First-principles data

1. rhombohedral Ga1 Sb1 Te1 Zn1 (R3m, #160), temperature: 300, grain: 50: r²SCAN+rVV10 κL/κL,bulk for 50 nm grains at room temperature (r2SCAN+vdW) 33 %